DFT results

* glassy InGaZnO4, reaction Ga-O + HF → Ga-F + H-O of one molecule with one Ga-O bond, at one 2 Å bond picked for a low transition state, with the attacked Ga bonded to 5 O, and the leaving O to 2 Ga and 2 In at angles of 93°, 100° and 121° to the bond: PBE0-D3(BJ) on r2SCAN+rVV10 geometries (remark: a learned potential made the glass; the molecule splits at another bond first; the attacked bond doesn't fully break) calculated gap of the cell at Γ (in the product) 3.37 eV
* bare, unpassivated (100) TiN, surface Ti atom (bonded to 5 N, and to N of the adsorbate; level with the adsorbate-free surface's top heavy atom; one of 3 alike) beside intact adsorbed ZrCp(NMe2)3, coverage 0.86 per nm²: r2SCAN ΔSCF on r2SCAN+rVV10 geometries (remark: its lab check passed, but had no case like this) core-level Ti 2p3/2 binding-energy shift (relative to the substrate's own line) 0.20 eV, initial-state part of the Ti 2p3/2 shift (relative to the substrate's own line) 0.28 eV, final-state (screening) part of the Ti 2p3/2 shift (relative to the substrate's own line) -0.08 eV